Computed values

- Sc$_{2}$Se$_{2}$Te (Immm): r2SCAN+rVV10 computed smallest direct gap 1.538 eV